Computed values

CuIr3La4 in Pmm2, neutral missing Ir atom (site 2 of 3), 32-atom supercell, elemental reference states by GGA-PBEsol => E_f 0.9 eV
PdCo4Zr in F-43m, neutral Zr on the Pd site, 24-atom supercell, elemental reference states by HSE06 hybrid DFT (remark: doubtful: it includes the strain energy of another functional's geometry) => E_f -0.4 eV
Pt2Ru3La8 in P-1, neutral La on the Ru site (7-fold site), 26-atom supercell, elemental reference states by GGA-PBEsol => E_f 0.3 eV
PtRh2V in Ama2, neutral Rh on the vanadium site, 32-atom supercell, elemental reference states by r²SCAN+SOC (remark: doubtful: it includes the strain energy of another functional's geometry) => E_f 2.2 eV
Sn3HfO8 in Cm, neutral missing O atom (site 6 of 8), 36-atom supercell, elemental reference states by OFR2 (remark: doubtful: it includes the strain energy of another functional's geometry) => E_f 4.0 eV
ScOsGe in P-62m, neutral H interstitial, 27-atom cell, from the pure elements by GGA-PBEsol => E_f 0.0 eV
AlPtMo3Nb3 in R3, neutral Pt on the Nb site, 32-atom supercell, elemental reference states by r2SCAN meta-GGA => E_f -0.5 eV
Al3Zn4AgY2 in P-4m2, neutral missing Zn atom (site 3 of 3), 30-atom supercell, elemental reference states by MS-B86bl (remark: doubtful: it includes the strain energy of another functional's geometry) => E_f 0.9 eV
Ga6P3As2Sb in Pmm2, neutral missing P atom (site 3 of 3), 24-atom supercell, elemental reference states by SCAN+rVV10 (remark: doubtful: it includes the strain energy of another functional's geometry) => E_f 2.9 eV
Ga2In2Ca in I4/mmm, neutral Ca self-interstitial, 25-atom supercell, elemental reference states by GGA-PBEsol => E_f 1.0 eV
V3Pd2 in I4/mmm, neutral Pd vacancy, 25-atom cell, V-rich by revTPSS (remark: doubtful: it includes the strain energy of another functional's geometry) => E_f 1.9 eV
Y2SSe2 in Cmcm, neutral He interstitial, 30-atom cell, from the pure elements by optPBE-vdW (remark: doubtful: it includes the strain energy of another functional's geometry) => E_f 1.0 eV
Zn7CdO8 in P3m1, neutral missing Zn atom (site 3 of 7), 48-atom supercell, elemental reference states by r²SCAN+D4 => E_f 6.4 eV
In4N2PAs in P-42m, neutral missing P atom, 32-atom supercell, elemental reference states by GGA-PBEsol => E_f 0.3 eV
Al2InSc3N6 in C2/m, neutral missing N atom (next to 3 Al and 3 Sc), 36-atom supercell, elemental reference states by HSE06 hybrid DFT (remark: doubtful: it includes the strain energy of another functional's geometry) => E_f 4.5 eV
Ga5InP4As2 in C222, neutral missing Ga atom (site 2 of 3), 24-atom supercell, elemental reference states by GGA-PBEsol => E_f 3.6 eV
Pb2FeTaO6 in Amm2, neutral O vacancy (next to 2 Ta), 30-atom cell, from the pure elements by HSE06 hybrid DFT (remark: not the ground state; doubtful: it includes the strain energy of another functional's geometry) => E_f 4.6 eV
Ga5AlN4As2 in Cm, neutral As vacancy (next to 2 Al and 2 Ga), 36-atom cell, from the pure elements by optB88-vdW (remark: doubtful: it includes the strain energy of another functional's geometry) => E_f -0.5 eV
Zr4GeP2 in P2_1/m, neutral missing Zr atom (next to 2 Ge and 2 P), 28-atom supercell, elemental reference states by r2SCAN meta-GGA => E_f 3.2 eV
InBa3Se4Cl in I4/mcm, neutral missing Cl atom, 36-atom supercell, elemental reference states by N12 (remark: doubtful: it includes the strain energy of another functional's geometry) => E_f 3.9 eV
Ni4RhNb in F-43m, neutral Rh on the Nb site, 24-atom supercell, elemental reference states by mBEEF (remark: doubtful: it includes the strain energy of another functional's geometry) => E_f 1.8 eV
AlGa4Sb5 in Cm, neutral missing Ga atom (site 3 of 4), 30-atom supercell, elemental reference states by GGA-PBEsol (remark: doubtful) => E_f 1.9 eV
Cu4AgNi3 in Pmm2, neutral missing Ni atom (next to 6 Cu and 6 Ni), 32-atom supercell, elemental reference states by r2SCAN meta-GGA => E_f 1.5 eV
ScNi8Au3 in R3m, neutral Ni vacancy (site 2 of 4), 36-atom cell, from the pure elements by PET-OMat-S (machine-learned potential) => E_f 1.1 eV
Ga3NPAs in P3m1, neutral As interstitial, 36-atom cell, from the pure elements by r²SCAN+D3(BJ) (remark: doubtful: the cells may differ in a second way, such as a distortion that only some of them made, so their differences needn't come from the stated change) => E_f 0.1 eV
Mo3WSe8 in Imm2, neutral missing Se atom (site 2 of 4), 24-atom supercell, elemental reference states by MACE-MPA-0 (machine-learned potential) (remark: doubtful: it includes the strain energy of another functional's geometry) => E_f 2.4 eV
V6HfP4 in P-6m2, neutral missing P atom (9-fold site), 33-atom supercell, elemental reference states by r2SCAN meta-GGA => E_f 3.9 eV
Ga2Ti6N in P4/mmm, neutral Ga on the Ti site (14-fold site), 36-atom supercell, elemental reference states by HSE06 hybrid DFT (remark: doubtful: it includes the strain energy of another functional's geometry) => E_f 2.4 eV
Ca2HgBr6 in C2/m, neutral Hg-on-Ca antisite, 27-atom cell, from the pure elements by r²SCAN+D3(BJ) => E_f 5.4 eV
In8PAs3Sb4 in R3m, neutral Sb on the As site (site 2 of 3), 48-atom supercell, elemental reference states by r²SCAN+rVV10 (remark: doubtful: it includes the strain energy of another functional's geometry) => E_f 0.2 eV
HfRu3C in Pm-3m, neutral Ru vacancy, 40-atom cell, from the pure elements by HSE06 hybrid DFT (remark: doubtful: it includes the strain energy of another functional's geometry) => E_f 2.4 eV
Al2CaS2Se2 in Cccm, neutral missing Se atom, 56-atom supercell, elemental reference states by DFT-LDA (remark: doubtful: it includes the strain energy of another functional's geometry) => E_f 3.4 eV